DFT results

[RPBE//rev-vdW-DF2] CHCHCCHCH adsorbed on Si-terminated NiSi2(111) (remark: the same calculation in rev-vdW-DF2 missed its lab check): formation energy referenced to gas-phase CH4 and H2 = 7.20 eV
[DD-PBE0] interstitial O in amorphous InGaZnO4 of low density (4.75 g/cm³), at a site where it rests at charge 0 as a peroxide ion, with O bonded to Zn at 1.92 Å, In at 2.20 Å, and O bonded to In at 2.14 Å, In at 2.31 Å, Fermi level at the conduction band minimum, against ½O2 (remark: a learned potential made the glass; not checked against measurements, and a related check on crystals missed; one site in one model; includes a lasting rearrangement of the glass): defect formation energy, q = 0 = 0.68 eV
[RPBE//rev-vdW-DF2] CHF2 on Rh(111) (remark: the same calculation in rev-vdW-DF2 missed its lab check): formation energy w.r.t. HF(g) + CH4(g) + H2(g) = 2.49 eV
[optB88-vdW//rev-vdW-DF2] CHC(C)NH2 on Co(0001) (remark: the same calculation in rev-vdW-DF2 missed its lab check): formation energy w.r.t. CH4(g) + NH3(g) + H2(g) = 3.70 eV
[r2SCAN+rVV10//rev-vdW-DF2] SiFI2 on the Si-terminated PtSi(011) surface (axes b < a < c) (remark: the same calculation in rev-vdW-DF2 missed its lab check): formation energy relative to HF(g), SiH4(g), HI(g) and H2(g) = -4.05 eV
[RPBE//rev-vdW-DF2] COH adsorbed on Si-terminated NbSi2(10-12) (remark: the same calculation in rev-vdW-DF2 missed its lab check): formation energy w.r.t. CH4(g) + H2O(g) + H2(g) = 2.43 eV
[optB88-vdW//rev-vdW-DF2] CH2CHCCH2O on Ru(10-11) (remark: the same calculation in rev-vdW-DF2 missed its lab check): formation energy w.r.t. CH4(g) + H2O(g) + H2(g) = 2.36 eV
[RPBE//rev-vdW-DF2] SiC adsorbate on the Co/Si-terminated CoSi(100) facet (remark: the same calculation in rev-vdW-DF2 missed its lab check): formation energy w.r.t. CH4(g) + SiH4(g) + H2(g) = 2.34 eV
[DD-PBE0] a-InGaZnO (In:Ga:Zn = 2:3:1) with one O atom replaced by F, E_F = E_CBM, chemical potentials from ½F2 and ½O2, O site with bonds of 1.91 Å to Ga, 1.95 and 1.98 Å to Zn and 2.20 Å to In before substitution (remark: a learned potential made the glass; not checked against measurements; one site in one model; a lower form of another sort isn't counted): defect formation energy, q = +1 = 0.61 eV
[r2SCAN+rVV10//rev-vdW-DF2] Al(CH3CH(CH2)CH3)(N(CH3)2) adsorbed on Al/Sc-terminated Al3Sc(111) (remark: the same calculation in rev-vdW-DF2 missed its lab check): E_f (vs. Al(s), CH4(g), NH3(g), H2(g)) = 3.06 eV
[rev-vdW-DF2] Zr(CH3NCH2)(N(CH3)2) adsorbed on Si-terminated ZrSi2(021) (axes c < a < b) (remark: this method missed its lab check): E_f (vs. Zr(s), CH4(g), NH3(g), H2(g)) = 1.19 eV
[HISS] an O vacancy near the interface of Al2O3 on Al0.25Ga0.75N(0001), 3.0 Å into the amorphous Al2O3 from interface 1, the Ga face, (0001), of Al0.25Ga0.75N against Al2O3, at a site bonded to 4 Al, Fermi level at the VBM of Al0.25Ga0.75N, against O2 molecules (remark: one site in one model; not checked against measurements): formation energy (q = +1) = 3.13 eV, formation energy (q = 0) = 7.13 eV
[HISS] hydrogen interstitial near the heterointerface of an amorphous HfO2 film on amorphous SiO2, depth of 2.3 Å in amorphous SiO2 from interface 2, 1 O neighbor(s) in charge state +1, 1 Si neighbor(s) in charge state -1, E_F = E_VBM of a-HfO2, referenced to molecular H2 (remark: one site in one model; not converged with the cell's size; not checked against measurements): formation energy (q = -1) = 4.58 eV
[rev-vdW-DF2] surface-bound Ir(CH3C(CH2)CH3)(CO)3 on IrAl(110) with mixed aluminum–iridium termination (remark: this method missed its lab check): E_f (vs. Ir(s), CH4(g), H2O(g), H2(g)) = 6.36 eV
[r2SCAN+rVV10//rev-vdW-DF2] Ti(CH3CH(CH2)O) adsorbed on Si/Ti-terminated C54-TiSi2(131) (axes a < b < c) (remark: the same calculation in rev-vdW-DF2 missed its lab check): E_f (vs. Ti(s), CH4(g), H2O(g), H2(g)) = 0.46 eV
[HISS] fluorine substituting for oxygen in amorphous indium zinc oxide with In:Zn = 5:1, at an O site originally bonded to Zn at 2.04 Å, In at 2.27 Å, In at 2.32 Å, In at 2.43 Å, In at 2.53 Å, Fermi level at the conduction band minimum, against ½F2 and ½O2 (remark: a learned potential made the glass; not checked against measurements; one site in one model): defect formation energy, q = +1 = -1.49 eV, defect formation energy, q = -1 = 0.41 eV